Calculations on Al(CH3)2Cl adsorbed on Al-terminated Al3Ta(110) precovered with 15.1 F per nm² (1.4 nm² cell) with rev-vdW-DF2 (remark: the surface itself rearranges; the layer rearranges into a lower form than its reference; the layer has a lower arrangement that the search missed; the search may have missed a lower arrangement of the layer; may include a further rebuilding of the surface) yield a shortest adsorbate-to-substrate Cl–Al bond distance of 2.21 angstrom, an intra-adsorbate Al–C bond length of 1.94 angstrom and an intra-adsorbate Al–Cl bond length of 2.44 angstrom.